DFT results

r2SCAN meta-GGA run on Gd5OSn3 (P63/mcm, #193) finished: Vzz(Sn) = 13.9 ×10²¹ V/m², ηQ(Sn) = 0.28, Vzz(O) = 0.62 ×10²¹ V/m², ηQ(O) = 0.22, abs(CQ) for O = 0.384 MHz, highest zero-field quadrupole resonance frequency of the O nuclei = 0.114 MHz
r2SCAN meta-GGA run on NiPtY6 (Pmc21, #26) finished: Vzz(Ni) = 6.61 ×10²¹ V/m², ηQ(Ni) = 0.56, abs(CQ) for Ni = 25.9 MHz, highest zero-field quadrupole resonance frequency of the Ni nuclei = 13.6 MHz
r²SCAN+rVV10 run on AgGaGe2Se6 (Cc) finished: Vzz(Ag) = 11.1 ×10²¹ V/m², ηQ(Ag) = 0.33, Vzz(Ga) = 1.53 ×10²¹ V/m², ηQ(Ga) = 0.82, abs(CQ) for Ga = 6.34 MHz, highest zero-field quadrupole resonance frequency of the Ga nuclei = 3.51 MHz
r2SCAN meta-GGA run on Bi2CaO4 (C2/m, #12) finished: Vzz(Ca) = 4.75 ×10²¹ V/m², ηQ(Ca) = 0.71, abs(CQ) for Ca = 4.68 MHz, highest zero-field quadrupole resonance frequency of the Ca nuclei = 0.950 MHz, Vzz(Bi) = -56.6 ×10²¹ V/m², ηQ(Bi) = 0.33
r2SCAN meta-GGA run on CdDyNi4 (F-43m, #216) finished: Vzz(Dy) = 0.00 ×10²¹ V/m², Vzz(Ni) = -1.69 ×10²¹ V/m², ηQ(Ni) = 0.00, abs(CQ) for Ni = 6.63 MHz, highest zero-field quadrupole resonance frequency of the Ni nuclei = 3.31 MHz, Vzz(Cd) = 0.00 ×10²¹ V/m²
r²SCAN+rVV10 run on GaSb4Te7 (P-3m1, #164) finished: Vzz(Ga) = 0.45 ×10²¹ V/m², ηQ(Ga) = 0.00, abs(CQ) for Ga = 1.84 MHz, highest zero-field quadrupole resonance frequency of the Ga nuclei = 0.921 MHz
r2SCAN meta-GGA run on HO13P3Sr5 (P63, #173) finished: Vzz(H) = 4.57 ×10²¹ V/m², ηQ(H) = 0.00, abs(CQ) for H = 0.316 MHz, highest zero-field quadrupole resonance frequency of the H nuclei = 0.237 MHz, Vzz(P) = -0.31 ×10²¹ V/m², ηQ(P) = 0.99
r2SCAN meta-GGA run on GaLaMg2N (Cmcm, #63) finished: Vzz(La) = 14.7 ×10²¹ V/m², ηQ(La) = 0.02, abs(CQ) for La = 73.2 MHz, highest zero-field quadrupole resonance frequency of the La nuclei = 15.7 MHz, Vzz(Mg) = -2.03 ×10²¹ V/m², ηQ(Mg) = 0.60
r2SCAN meta-GGA run on C3Hf4MoN2 (R-3m, #166) finished: Vzz(Mo) = -5.09 ×10²¹ V/m², ηQ(Mo) = 0.00, abs(CQ) for Mo = 2.71 MHz, highest zero-field quadrupole resonance frequency of the Mo nuclei = 0.813 MHz, Vzz(N) = -0.50 ×10²¹ V/m², ηQ(N) = 0.00
r2SCAN meta-GGA run on BMn11Sc (P1, #1) finished: Vzz(Sc) = 1.48 ×10²¹ V/m², ηQ(Sc) = 0.44, abs(CQ) for Sc = 7.89 MHz, highest zero-field quadrupole resonance frequency of the Sc nuclei = 1.66 MHz, Vzz(B) = -0.96 ×10²¹ V/m², ηQ(B) = 0.61
r2SCAN meta-GGA run on AgAl3Mg (P-1, #2) finished: Vzz(Mg) = -0.29 ×10²¹ V/m², ηQ(Mg) = 0.54, abs(CQ) for Mg = 1.41 MHz, highest zero-field quadrupole resonance frequency of the Mg nuclei = 0.403 MHz
r2SCAN meta-GGA run on CdSe4Zn3 (P-43m, #215) finished: Vzz(Cd) = 0.00 ×10²¹ V/m², Vzz(Zn) = -1.32 ×10²¹ V/m², ηQ(Zn) = 0.00, abs(CQ) for Zn = 3.89 MHz, highest zero-field quadrupole resonance frequency of the Zn nuclei = 1.17 MHz, Vzz(Se) = -3.51 ×10²¹ V/m²
r2SCAN meta-GGA run on Pd13As2 (P-1) finished: Vzz(As) = -4.30 ×10²¹ V/m², ηQ(As) = 0.46, abs(CQ) for As = 32.3 MHz, highest zero-field quadrupole resonance frequency of the As nuclei = 16.7 MHz
r2SCAN meta-GGA run on SrCa2Ag3 (P4/mmm) finished: Vzz(Sr) = -2.73 ×10²¹ V/m², ηQ(Sr) = 0.00, abs(CQ) for Sr = 20.1 MHz, highest zero-field quadrupole resonance frequency of the Sr nuclei = 3.36 MHz, Vzz(Ca) = 0.85 ×10²¹ V/m², ηQ(Ca) = 0.00
r2SCAN meta-GGA run on Ni2ZnGe (P4/mmm) finished: Vzz(Ni) = -3.49 ×10²¹ V/m², ηQ(Ni) = 0.13, abs(CQ) for Ni = 13.7 MHz, highest zero-field quadrupole resonance frequency of the Ni nuclei = 6.85 MHz, Vzz(Zn) = -2.88 ×10²¹ V/m², ηQ(Zn) = 0.00
r²SCAN+U run on F6LiNiTl (P42nm, #102) finished: Vzz(Ni) = -0.57 ×10²¹ V/m², ηQ(Ni) = 0.23, abs(CQ) for Ni = 2.23 MHz, highest zero-field quadrupole resonance frequency of the Ni nuclei = 1.13 MHz
r2SCAN meta-GGA run on ClO4Y3 (Cmcm, #63) finished: Vzz(Cl) = -4.38 ×10²¹ V/m², ηQ(Cl) = 0.68, abs(CQ) for Cl = 8.65 MHz, highest zero-field quadrupole resonance frequency of the Cl nuclei = 4.64 MHz
r2SCAN meta-GGA run on BaGe2Rh2 (Fddd, #70) finished: Vzz(Ge) = 12.7 ×10²¹ V/m², ηQ(Ge) = 0.47, abs(CQ) for Ge = 60.3 MHz, highest zero-field quadrupole resonance frequency of the Ge nuclei = 9.87 MHz
r²SCAN+rVV10 run on C26H26Br2O2P2 (P-1, #2) finished: Vzz(Br) = 11.1 ×10²¹ V/m², ηQ(Br) = 0.41, abs(CQ) for Br = 83.1 MHz, highest zero-field quadrupole resonance frequency of the Br nuclei = 42.7 MHz
r2SCAN meta-GGA run on GaInZn2 (Cmcm, #63) finished: Vzz(Zn) = -2.90 ×10²¹ V/m², ηQ(Zn) = 0.11, abs(CQ) for Zn = 8.55 MHz, highest zero-field quadrupole resonance frequency of the Zn nuclei = 2.56 MHz, Vzz(In) = 3.47 ×10²¹ V/m², ηQ(In) = 0.93
r²SCAN+rVV10 run on BaPbSe2 (Pmm2) finished: Vzz(Ba) = -1.27 ×10²¹ V/m², ηQ(Ba) = 0.26, abs(CQ) for Ba = 7.23 MHz, highest zero-field quadrupole resonance frequency of the Ba nuclei = 3.66 MHz, Vzz(Pb) = 5.55 ×10²¹ V/m², ηQ(Pb) = 0.36
r²SCAN+rVV10 run on GeLa3Te2 (C2/c, #15) finished: Vzz(Ge) = -2.02 ×10²¹ V/m², ηQ(Ge) = 0.00, abs(CQ) for Ge = 9.56 MHz, highest zero-field quadrupole resonance frequency of the Ge nuclei = 1.59 MHz
r²SCAN+U+rVV10 run on copper(II) tetrachloroaluminate (P21/c, #14) finished: Vzz(Cu) = -15.9 ×10²¹ V/m², ηQ(Cu) = 0.00, abs(CQ) for Cu = 84.4 MHz, highest zero-field quadrupole resonance frequency of the Cu nuclei = 42.2 MHz, Vzz(Al) = 2.43 ×10²¹ V/m², ηQ(Al) = 0.89
r2SCAN meta-GGA run on Mg2Rh (I4/mmm, #139) finished: Vzz(Mg) = 0.59 ×10²¹ V/m², ηQ(Mg) = 0.00, abs(CQ) for Mg = 2.85 MHz, highest zero-field quadrupole resonance frequency of the Mg nuclei = 0.854 MHz, Vzz(Rh) = 3.54 ×10²¹ V/m², ηQ(Rh) = 0.00
r2SCAN meta-GGA run on CaIrRhSi2 (I-4m2, #119) finished: Vzz(Si) = 0.95 ×10²¹ V/m², ηQ(Si) = 0.88
r2SCAN meta-GGA run on Ge3LaRh (I4mm, #107) finished: Vzz(La) = 0.82 ×10²¹ V/m², ηQ(La) = 0.00, abs(CQ) for La = 4.09 MHz, highest zero-field quadrupole resonance frequency of the La nuclei = 0.877 MHz, Vzz(Rh) = -3.66 ×10²¹ V/m², ηQ(Rh) = 0.00
r2SCAN meta-GGA run on Y3Co (Pnma) finished: Vzz(Co) = -4.43 ×10²¹ V/m², ηQ(Co) = 0.66, abs(CQ) for Co = 44.9 MHz, highest zero-field quadrupole resonance frequency of the Co nuclei = 9.18 MHz
r²SCAN+rVV10 run on AsMgSe3 (R-3, #148) finished: Vzz(Mg) = -0.28 ×10²¹ V/m², ηQ(Mg) = 0.00, abs(CQ) for Mg = 1.36 MHz, highest zero-field quadrupole resonance frequency of the Mg nuclei = 0.407 MHz, Vzz(As) = -0.25 ×10²¹ V/m², ηQ(As) = 0.00
r2SCAN meta-GGA run on CrGa2Ti5 (P-4m2, #115) finished: Vzz(Cr) = 2.14 ×10²¹ V/m², ηQ(Cr) = 0.26, abs(CQ) for Cr = 7.75 MHz, highest zero-field quadrupole resonance frequency of the Cr nuclei = 3.91 MHz, Vzz(Ga) = 2.26 ×10²¹ V/m², ηQ(Ga) = 0.78
r2SCAN meta-GGA run on La5Zn2Ga5 (C2/m) finished: Vzz(Zn) = 6.34 ×10²¹ V/m², ηQ(Zn) = 0.25, abs(CQ) for Zn = 18.7 MHz, highest zero-field quadrupole resonance frequency of the Zn nuclei = 5.54 MHz
r2SCAN meta-GGA run on Hf2Mn (Fd-3m, #227) finished: Vzz(Mn) = 1.10 ×10²¹ V/m², ηQ(Mn) = 0.52, abs(CQ) for Mn = 8.77 MHz, highest zero-field quadrupole resonance frequency of the Mn nuclei = 2.51 MHz
r²SCAN+rVV10 run on As3La8Se5 (R-3m, #166) finished: Vzz(As) = -0.90 ×10²¹ V/m², ηQ(As) = 0.70, abs(CQ) for As = 6.77 MHz, highest zero-field quadrupole resonance frequency of the As nuclei = 3.65 MHz